Computed values

According to RPBE, a Nb₂Ni₁₄Ta₂TeTi(001) slab (I4mm, #107) has an adsorption energy of atomic hydrogen at the GGA-RPBE level of -0.42 eV, an adsorption energy of atomic sulfur at the GGA-RPBE level of -2.75 eV and a hydrogen adsorption energy minus sulfur adsorption energy calculated with the RPBE functional of 2.33 eV.
According to HSE06, tantalum molybdenum oxide (TaMoO₄) (Pbcn, #60) has a maximum local magnetic moment of 1.17 μ_B and a saturation magnetic polarisation Js of 0.00 T.
According to HSE06, rubidium magnesium aluminum sulfide (RbMgAlS₃) (C222₁, #20) has a calculated minimum direct band gap of 4.44 eV.
According to r2SCAN, a BaO₄SiSr(010) slab (P2₁2₁2₁, #19) has a surface energy of 0.9 J m-2.
According to r2SCAN+rVV10, aluminum monophosphide (P4₂/mnm, #136) has a magnetic moment of 0.0 μ_B/atom.
According to r2SCAN+rVV10, an AgAsSr₂Te(10-12) slab (P6₃/mmc, #194) has a surface energy of 0.9 J m-2.
According to r2SCAN, Al2TeS4 (I4/m) has an electronic dielectric permittivity εel (r2SCAN meta-GGA) of 6.21.
According to HSE06, WTeSe (P21/m) has a calculated E_gap of 0.0 eV.
At the r2SCAN+rVV10 level, calcium magnesium telluride (CaMgTe₂) (Pnma, #62) shows a bulk elastic modulus of 45 GPa.
According to r2SCAN, the (10-10) surface of NiPt (P63/mmc) has a workfunction of 5.2 eV.
According to the study of a defect (r2SCAN, against HSE06's band edges), Ni on the Cu site (Ni_Cu) in CuKMgS₄Sn (P3₁, #144) has a ΔEf of the defect at midgap under optimal growth conditions for its formation of 0.57 eV.
According to r2SCAN, Fe2Rh3Al (P-3m1) has a bulk elastic modulus of 213 GPa.
According to r2SCAN+rVV10, Cl₃La₃O₆Re (P6₃/m, #176) has an average volume per atom of 16 A^3/atom.
At the r2SCAN level, yttrium cobalt osmium silicide (Y₂CoOs₃Si₄) (P4₂/nnm, #134) shows a shear elastic modulus of 95 GPa and an E of 240 GPa.
According to r2SCAN, yttrium hafnium nitride (Y₅Hf₃N₈) (R-3m, #166) has an average volume per atom of 13 A^3/atom.
According to r2SCAN+rVV10, MgGe30TcTe32 (Cm) has an E_form of 0.0 eV per atom.
At the r2SCANh level, Mg3V2O5 (C2/m) shows a calculated E_gap of 3.0 eV.
At the r2SCAN+rVV10 level, bismuth indium telluride (Bi₄InTe₇) (P-3m1, #164) shows an average volume per atom of 34 A^3/atom.
At the r2SCAN+rVV10, with faces that a learned potential relaxed and DFT didn't level, Li2Ga2Ge2Si10Se2S (P-3m1) shows a nanoparticle formation energy ΔEf at a size of 5 nm, using slab models relaxed only with a machine-learned interatomic potential of -0.241 eV per atom.
At the B3LYP level, BGeLi₃O₅ (P2₁/c, #14) shows a calculated E_gap of 6.8 eV.
According to LDA, CaPtSiO5 (P-1) (compare: mixture) has a LDA-calculated energy gap of 0.91 eV.
At the r2SCAN level, BHf₂N (P6₃/mmc, #194) shows a calculated E_gap of 0.0 eV.
According to r2SCAN+rVV10, the (0001) surface of MgSi4C4O (P3m1) has a surface energy of 2.6 J m-2.
At the HSEsol level, Cd₁₂HLiTe₁₅Zn₃ (R3m, #160) shows a magnetic moment of 0.0 μ_B/atom.